When As4CdGeIn2 (I-42m) is calculated with r²SCAN+rVV10, the conduction-band effective mass parallel to the ab plane is 0.026 m0 and the electron effective mass me* along the c direction is 0.019 m0.

When InRuSc2 (P4/mmm) is calculated with r²SCAN, the imaginary part of the interband dielectric function at 3 eV is 14 and the imaginary part of the interband dielectric function at 5 eV is 9.0.

We ran r²SCAN on B2Fe5Hf (Immm) and found that its μ0M is 1.43 T and its spin polarization P at the Fermi energy is 9 %.

We ran r²SCAN+U on Ba3Cr2O9Sb (Ama2) and found that its site-projected magnetic moment of Cr is 2.11 μB.

We ran r²SCAN on Y2Ga6Al (P-3m1) and found that its reflectivity (450 nm) is 63 %, its reflectivity (550 nm) is 65 %, its reflectivity (633 nm) is 63 % and its reflectivity (650 nm) is 63 %.

When FeO3Ti (Cmcm) is calculated with r²SCAN+U shifted to the HSE06 gap, the theoretical absorption edge offset above Eg is 0.53 eV, the threshold energy for direct absorption of 10 per micrometer is 3.03 eV, the α_direct at λ = 589 nm is 0.00 per μm and the ideal solar conversion efficiency of a 0.5 micron thick PV cell without phonon-assisted absorption is 3.1 %.

When Y3Pt4Sn4 (Immm) is calculated with r²SCAN, the reflectivity (450 nm) is 42 %, the reflectivity (550 nm) is 48 %, the reflectivity (633 nm) is 47 % and the reflectivity (650 nm) is 47 %.

When B2 FRb is calculated with HSE06, the theoretical VBM–CBM gap is 8.40 eV. As measured, FRb (rock salt, Fm-3m) has a band gap of 10.3 eV (mostly low-temperature values).

We ran r²SCAN on C3La2Rh5 (P4/mbm) and found that its ρλ along the worst axis is 28.3 ×10⁻¹⁶ Ω m².

We ran r²SCAN+rVV10 on Rb2KAlCl6 (Fm-3m) and found that its formation energy relative to the convex hull is 24 meV atom⁻¹, its E_coh per atom is 3.57 eV per atom and its D_calc is 2.64 g cm⁻³.

We ran r²SCAN on Co2CuTa (P4/mmm) (remark: With all its spins parallel, the crystal lies 4.2 meV per spin above this order in r2SCAN, which is far less than in the model. So its spins don't follow the model, and none of these values can be relied on) and found that its site-averaged Co spin moment ms in atom-centred spheres is 0.50 μB.

We ran r²SCAN+U on FMn6O11 (Amm2) and found that its μ0M is 0.88 T and its spin polarization P at the Fermi energy is 100 %.

We ran r²SCAN+rVV10 on C18H54B2P2Si4 (P-1) and found that its stiffness matrix element C24 is -1.6 GPa, its stiffness matrix element C25 is 0.9 GPa, its stiffness matrix element C26 is 2.0 GPa, its stiffness matrix element C34 is -3.7 GPa, its stiffness matrix element C35 is 3.6 GPa and its stiffness matrix element C36 is -2.3 GPa.

We ran r²SCAN with spin–orbit coupling on C6H16I4N2Pb (P21/c) and found that its spin splitting of the valence band is 0.00 meV, its valence-band spin-splitting strength αv is 0.00 eV Å, its conduction-band spin splitting is 0.00 meV and its spin-splitting parameter α of the conduction band is 0.00 eV Å.

We ran r²SCAN on ordered TaGa0.5Al0.5 (Cmcm) and found that its DOS at the Fermi level (SOC included) is 0.39 per eV per atom.

When MnGaF5·2H2O (Imma) is calculated with r²SCAN+U, the O 2p orbital occupancy per atom is 5.1, the normalized first moment of the occupied O 2p projected density of states about the VBM is -4.62 eV, the H 1s orbital occupancy per atom is 0.3, the normalized first moment of the occupied H 1s projected density of states about the VBM is -7.68 eV, the F 2p orbital occupancy per atom is 5.6 and the normalized first moment of the occupied F 2p projected density of states about the VBM is -4.27 eV.

We ran HSE06 on Hf2Pd4Sb4Zr (Pm) and found that its theoretical band gap including spin-orbit coupling is 0.00 eV.

When Br8Ga2Mn3 (C2/m) is calculated with HSE06, the theoretical VBM–CBM gap is 3.84 eV.

When AuGa (I4/mcm) is calculated with r²SCAN, the ħω_p (intraband, unscreened) is 3.74 eV, the lowest bare plasma energy over all polarisations is 3.17 eV, the lowest volume plasmon energy Ep is 11.37 eV, the percentage of solar radiation absorbed by an opaque slab is 44 %, the visible transmittance T_vis at a film thickness of 10 nm is 15 % and the bandwidth of hyperbolic dispersion is 0.00 eV.

When Au2SSe3Y6 (C2/m) is calculated with r²SCAN, the 400–700 nm absorption cross section per volume of a sphere in water in the small-particle limit is 28 μm²/μm³ and the 700–1350 nm absorption cross section per volume of a sphere in water in the small-particle limit is 9.1 μm²/μm³.

When Ag3S8TiY3 (R-3m) is calculated with r²SCAN with spin–orbit coupling, the spin splitting of the valence band is 0.00 meV, the valence-band spin-splitting strength αv is 0.00 eV Å, the conduction-band spin splitting is 0.00 meV and the spin-splitting parameter α of the conduction band is 0.00 eV Å.

When AuHf2Pd3 (P4mm) is calculated with r²SCAN (remark: metallic, and in good metals electrons carry most of the heat), the bulk modulus divided by modulus of rigidity is 2.63, the longitudinal wave velocity is 4.33 km s⁻¹, the shear sound velocity is 2.18 km s⁻¹, the Debye-averaged speed of sound is 2.44 km s⁻¹, the Debye temperature θD is 282 K and the κph,min is 0.73 W/(m K).

We ran r²SCAN on Sr3AuAl3Si2 (P-62m) and found that its Sr-4d N(EF) per eV per Sr atom is 0.081, its Au-5d N(EF) per eV per Au atom is 0.072, its Al-3p N(EF) per eV per Al atom is 0.11 and its Si-3p N(EF) per eV per Si atom is 0.14.

When BaCd2Pt (Cmcm) is calculated with r²SCAN, the imaginary part of the interband dielectric function at 3 eV is 9.1 and the imaginary part of the interband dielectric function at 5 eV is 3.2.